Simulation summary

We ran PBE on the (101) surface of Hf2Ga (space group I4/mcm) (6.2 Å film) and found that its computed band gap is 0.00 eV. In the lab, bulk Hf2Ga (C16 (Al2Cu type), I4/mcm) shows a band gap of 0 eV (a metal, no gap).

When ordered Sn₀.₅Ge₀.₅O₂ (space group P2₁/c, no. 14) is calculated with PBEsol, the a is 4.911 Å, the unit-cell edge length b is 4.907 Å, the unit-cell edge length c is 4.927 Å, the density is 7.153 g/cm^3, the mean NN distance is 1.925 Å and the β (conventional cell) is 93.25 deg.